{"compound": "SiO₂/Si(110) stack (structure 2)", "system": "Si atom (bonded to 3 Si at 2.30 to 2.36 Å; 0.0 Å from the defect's centre; 1.8 Å into the Si from the interface) at a Si dangling bond (backed by three Si, a centre of the Pb family) (charge -1; 1.8 Å into the Si from the interface) in a stack", "method": "PBEsol ΔSCF on HSE06 geometries", "remark": "atoms' shifts narrowly missed their lab check; one small model of the interface; the frozen core made Si's shifts 12% too large in test molecules", "XPS binding-energy shift of Si 2p from the same atom's defect-free value [eV]": -1.24, "initial-state contribution to the Si 2p core-level shift relative to the same atom without the defect [eV]": -0.98, "Si 2p chemical shift due to final-state effects, relative to the same atom in the defect-free system [eV]": -0.26}